DFT results

r2SCAN + Landauer transport predicts that Si at the Σ9 (221)[1-10] symmetric tilt grain boundary in bcc W (substituting for W, 1.11 solute atoms per nm²) (remark: this method missed its lab check on pure metals' clean boundaries; may not be converged) has a solute-induced increase in specific grain boundary resistance of 0.14 fΩ m², a specific resistance of 1.98 fΩ m², a R̄ of 62.2 % and a Landauer conductance per unit cross-sectional area of 0.3145 ×10¹⁵ S/m². r2SCAN + Landauer transport predicts that the S-decorated (11-22)[1-100] symmetric tilt grain boundary in hcp Ru (replacing Ru, 4.23 solute atoms per nm²) (remark: this method missed its lab check on pure metals' clean boundaries; may not be converged) has a solute-induced increase in specific grain boundary resistance of 0.345 fΩ m², a specific resistance of 0.737 fΩ m², a R̄ of 55.3 % and a Landauer conductance per unit cross-sectional area of 0.7499 ×10¹⁵ S/m². LAK + Landauer transport predicts that Ru substituting for Ni at the Σ3 (111)[1-10] symmetric tilt grain boundary in CsCl-type NiAl (1.76 solute atoms per nm²) (remark: the same calculation in r2SCAN missed its lab check on pure metals' clean boundaries; may not be converged) has a solute-induced increase in specific grain boundary resistance of 0.117 fΩ m², a specific resistance of 0.835 fΩ m², a R̄ of 47.4 % and a Landauer conductance per unit cross-sectional area of 0.5677 ×10¹⁵ S/m². LAK + Landauer transport gives W at the Σ9 (221)[1-10] symmetric tilt grain boundary in fcc Rh (substituting for Rh, 1.15 solute atoms per nm²) (remark: the same calculation in r2SCAN missed its lab check on pure metals' clean boundaries; may not be converged) a solute-induced increase in specific grain boundary resistance of 0.047 fΩ m², a specific resistance of 0.443 fΩ m², a R̄ of 50.2 % and a Landauer conductance per unit cross-sectional area of 1.132 ×10¹⁵ S/m². r2SCAN + Landauer transport gives zinc at a Σ5 (001) twist grain boundary in face-centered cubic iridium (replacing Ir, 2.71 solute atoms per nm²) (remark: this method missed its lab check on pure metals' clean boundaries; may not be converged) a solute-induced increase in specific grain boundary resistance of 0.198 fΩ m², a specific resistance of 0.802 fΩ m², a R̄ of 61.9 % and a Landauer conductance per unit cross-sectional area of 0.7720 ×10¹⁵ S/m². PBEsol + Landauer transport gives fcc Cu Σ27 (115)[1-10] STGB with Ta (replacing Cu, 1.0 solute atoms per nm²) (remark: the same calculation in r2SCAN missed its lab check on pure metals' clean boundaries; may depend on the cell's size; may not be converged; the boundary changed form in its last relaxation) a solute-induced increase in specific grain boundary resistance of 0.22 fΩ m², a specific resistance of 0.342 fΩ m², a R̄ of 27.9 % and a Landauer conductance per unit cross-sectional area of 0.8168 ×10¹⁵ S/m². PBEsol + Landauer transport predicts that the Zn-decorated Σ3(110) twist GB in bcc-Mo (replacing Mo, 2.37 solute atoms per nm²) (remark: the same calculation in r2SCAN missed its lab check on pure metals' clean boundaries; may not be converged) has a solute-induced increase in specific grain boundary resistance of 0.146 fΩ m², a specific resistance of 0.887 fΩ m², a R̄ of 51.5 % and a Landauer conductance per unit cross-sectional area of 0.5808 ×10¹⁵ S/m². PBEsol + Landauer transport predicts that Zn substituting for Cu at the Σ5 (310)[001] symmetric tilt grain boundary in θ-CuAl2 (solute coverage of 1.1 nm⁻²) (remark: the same calculation in r2SCAN missed its lab check on pure metals' clean boundaries; may include another fault beside the boundary; the solute hardly binds there; the solute's site lies off the boundary plane; may not be converged) has a solute-induced increase in specific grain boundary resistance of 0.020 fΩ m², a specific resistance of 0.467 fΩ m², a R̄ of 30.9 % and a Landauer conductance per unit cross-sectional area of 0.6610 ×10¹⁵ S/m². LAK + Landauer transport gives Mg substituting for Ti at the (113) twin boundary in C54 TiSi2 (1.4 solute atoms per nm², with a the shortest axis and c the longest) (remark: the same calculation in r2SCAN missed its lab check on pure metals' clean boundaries; may not be converged) a solute-induced increase in specific grain boundary resistance of 0.37 fΩ m², a specific resistance of 2.03 fΩ m², a R̄ of 55.0 % and a Landauer conductance per unit cross-sectional area of 0.2717 ×10¹⁵ S/m². r2SCAN + Landauer transport predicts that Mg solutes at the symmetric Σ11 (113)[1-10] tilt boundary in fcc Al (replacing Al, 1.08 solute atoms per nm²) (remark: this method missed its lab check on pure metals' clean boundaries; may not be converged) has a solute-induced increase in specific grain boundary resistance of 0.016 fΩ m², a specific resistance of 0.363 fΩ m², a R̄ of 34.2 % and a Landauer conductance per unit cross-sectional area of 0.9436 ×10¹⁵ S/m². PBEsol + Landauer transport gives Mo substituting for Ni at the (101) twin boundary in MnP-type NiSi (1.98 solute atoms per nm²) (remark: the same calculation in r2SCAN missed its lab check on pure metals' clean boundaries; a lower structure may exist; the solute changed the boundary's structure; what a magnetic solute adds depends strongly on the functional; the functionals differ on the solute's moment; may not be converged; its magnetic state is unsure) a solute-induced increase in specific grain boundary resistance of 0.5 fΩ m², a specific resistance of 2.11 fΩ m², a R̄ of 57.1 % and a Landauer conductance per unit cross-sectional area of 0.2710 ×10¹⁵ S/m².